Computed values

PET-OMAD-S (machine-learned potential) predicts that orthorhombic ordered Hg$_{0.5}$Zn$_{0.5}$Se$_{0.5}$Te$_{0.5}$ (Pmm2, No. 25) has a cell volume per atom of 28.2 Å^3/atom.
PBE gives cubic NbAl$_2$ (Fm-3m, No. 225) a cell volume per atom of 20.3 Å^3/atom.
r2SCAN+rVV10 gives NaCuBr2 (R-3m) a cell volume per atom of 21.9 Å^3/atom.
PBEsol gives tetragonal Ba$_2$TiRuO$_6$ (P4/mmm, No. 123) (-1% biaxial strain in the (001) plane) an a of 3.923 angstrom, a unit-cell parameter c of 8.045 angstrom, a volumetric mass density of 6.967 g/cm3, a nearest-neighbor distance averaged over all atoms of 2.129 angstrom, a minimum first-shell distance around Ti of 1.962 angstrom and a maximum distance from Ti to its first-shell neighbors of 1.985 angstrom.
PBEsol gives orthorhombic ordered Ta$_{0.2}$Nb$_{0.8}$N (Amm2, No. 38) (+1.6% biaxial strain in the (010) plane) a calculated VBM–CBM gap of 0.00 eV.
r2SCAN gives Pb2HfZrO6 (Fm-3m) a calculated VBM–CBM gap of 2.89 eV.
PBEsol gives cubic ScMg$_2$TaS$_6$ (Fm-3m, No. 225) a D(E) averaged from about 0.2 eV below to about 0.2 eV above E$_F$ of 0.377 states/eV per atom.
optB86b-vdW gives monoclinic Ni$_3$In$_2$Sb$_2$ (Cm, No. 8) a D(E) averaged from about 0.2 eV below to about 0.2 eV above E$_F$ of 0.462 states/eV per atom.
PBE predicts that Ir5Co3Al8 (Amm2) (+1% biaxial strain in the (100) plane) has a D(E) averaged from about 0.4 eV below to about 0.4 eV above E$_F$ of 0.306 states/eV per atom.
HSE06@PBE predicts that orthorhombic AlBN$_2$ (Pmm2, No. 25) has a calculated smallest direct gap of 4.210 eV.
r2SCAN+rVV10 gives tetragonal ZnSn$_3$O$_4$ (P4mm, No. 99) a volumetric mass density of 5.916 g/cm3, a nearest-neighbor distance averaged over all atoms of 2.127 angstrom, an a of 3.815 angstrom, a unit-cell parameter c of 9.362 angstrom and an average of the 4 shortest interatomic distances from the Zn site of 1.982 angstrom.
PBEsol+SOC gives hexagonal ordered Ta$_{0.5}$Nb$_{0.5}$N (P-6m2, No. 187) (+1.2% biaxial strain in the (10-10) plane) a D(E) averaged from about 0.2 eV below to about 0.2 eV above E$_F$ of 0.192 states/eV per atom and a mean Fermi speed of 4.302 10⁵ m/s.
optB86b-vdW gives hexagonal NbWS$_4$ (P-6m2, No. 187) a D(E) averaged from about 0.2 eV below to about 0.2 eV above E$_F$ of 0.425 states/eV per atom.
WC gives monoclinic CoPt$_3$GeSi$_3$ (Pm, No. 6) (remark: doubtful: it includes the strain energy of another functional's geometry) a formation enthalpy of -0.64 eV/atom.
PBE gives NaCl-type barium sulphide an a of 6.443 angstrom, a volumetric mass density of 4.206 g/cm3, a nearest-neighbor distance averaged over all atoms of 3.222 angstrom and a shortest interatomic distance involving Ba of 3.222 angstrom. Measurements on it find a = 6.384 Å and a density of 4.25 g/cm³ (given as specific gravity).
r2SCAN predicts that A15 Mo$_3$Al (Pm-3n, No. 223) (+1.2% biaxial strain in the (001) plane) has a cell volume per atom of 15.4 Å^3/atom.
PBE predicts that Sc3GaN4 (R-3m) has a calculated smallest direct gap of 1.115 eV.
BLYP predicts that orthorhombic MnFePtCo$_5$ (Pmmm, No. 47) (-2.4% uniaxial strain along [001]) has a magnetization M of 1.44 μB per atom.
r2SCAN predicts that tetragonal CsPb$_4$As$_3$ (P4/mmm, No. 123) has a calculated VBM–CBM gap of 0.00 eV.
PBE+U gives tetragonal V$_2$SbO$_5$ (I4$_1$/amd, No. 141) an a of 5.941 angstrom and a unit-cell parameter c of 12.97 angstrom.
HSE06@PBE gives rhombohedral ordered In$_{0.5}$Ga$_{0.5}$Se (R3m, No. 160) (+1% biaxial strain in the (0001) plane) a calculated VBM–CBM gap of 0.71 eV.
PBEsol gives orthorhombic ordered Sn$_{0.5}$Ge$_{0.25}$Si$_{0.25}$O$_2$ (Cmm2, No. 35) (-1.2% biaxial strain in the (010) plane) a cell volume per atom of 10.1 Å^3/atom.
PBE+D3(BJ) gives 2H-tungsten diselenide (-4.5% uniaxial strain along [0001]) an E(ε) − E(0) of 11.19 meV atom⁻¹ and a σ (uniaxial, tension positive) of -4.413 GPa.
GLLB-SC gives orthorhombic barium iodide (Pnma, No. 62) a calculated VBM–CBM gap of 5.74 eV.